HSE06 gives monoclinic Ho(NO₃)₃ in P2₁/c (remark: 4f levels left out) a calculated direct band gap of 5.36 eV.

HSE06 predicts that Pb2SnGeS4 in Cm has a calculated direct band gap of 1.97 eV.

HSE06 predicts that monoclinic MoB₂O₆ in Cm has a calculated direct band gap of 4.68 eV.

HSE06 predicts that TlGeCl3 in P21/m has a calculated direct band gap of 4.01 eV.

HSE06 gives Al2GeI2 in I-4m2 a calculated direct band gap of 2.19 eV.

HSE06 gives monoclinic CsRbH₂Br₄ in C2/m a calculated direct band gap of 5.61 eV.

HSE06 gives MgZrCl6 in Fm-3m a calculated direct band gap of 4.35 eV.

HSE06 gives rhombohedral Bi₂TeS₂ in R3m a calculated direct band gap of 1.36 eV.

HSE06 predicts that rhombohedral Rb₂LuInF₆ (rubidium lutetium indium fluoride) in R-3 has a calculated direct band gap of 4.67 eV.

HSE06 predicts that Rb2PtH2I2 in Pmm2 has a calculated direct band gap of 3.72 eV.

HSE06 predicts that gruzdevite (Cu₆Hg₃Sb₄S₁₂) has a calculated direct band gap of 1.11 eV.

HSE06 predicts that hexagonal Tl₂Si₄O₉ in P6₃/m has a calculated direct band gap of 4.48 eV and a calculated Eg^SOC of 4.21 eV.

r²SCAN predicts that orthorhombic CHPO in Pmn2₁ has a calculated direct band gap of 3.53 eV.

HSE06 gives tetragonal Ca₃BN₃ in P4/mmm a calculated direct band gap of 1.43 eV, a ρ_calc of 2.80 g cm⁻³ and an E_hull (compound itself excluded from the hull) of -41 meV atom⁻¹.

HSE06 gives TiGe2OF6 in C2 a calculated direct band gap of 4.86 eV.

HSE06 predicts that PbCN2 in C2/m has a calculated direct band gap of 2.34 eV.